First-principles data

formula  symmetry  method  cell volume per atom [Å³ per atom]
In2Ga2SeS3  No. 6  r2SCAN+SOC  29